First-principles data

At the r2SCAN + T-matrix and Boltzmann transport level, an O dopant on a C site in 4H-carborundum (4H polytype, hexagonal (h) C site, neutral, O relaxed off the site, 1e20 defects/cm³) (remark: this method missed its lab check; rough, as a distortion around the defect is nearly unstable) shows a 300 K lattice thermal conductivity k_⊥c of 116 W/m·K and a κ_L ∥ c at room temperature of 115 W/m·K.